{"compound": "amorphous form of InGaZnO₄", "system": "O atom (bonded to 1 In, 1 Ga and 1 Zn at 1.80 to 2.10 Å), no defects, quench #8", "method": "r2SCAN with semicore states", "remark": "such values missed their lab check; a learned potential made the glass", "¹⁷O quadrupolar coupling constant C_Q [MHz]": 5.44}
{"compound": "amorphous In-Ga-O with In:Ga = 2:1", "system": "O atom (bonded to 1 In and 2 Ga; 2.89 Å from the defect) at an O vacancy (charge +2; the missing O was bonded to 1 In and 2 Ga; nearest metals Ga at 2.1 Å, In at 2.4 Å, Ga at 2.6 Å, In at 3.3 Å and In at 3.3 Å)", "method": "HSE06 on r2SCAN geometries", "remark": "such values missed their lab check; a learned potential made the glass; the sign means little, as η is near 1", "¹⁷O quadrupolar coupling constant C_Q [MHz]": 4.68}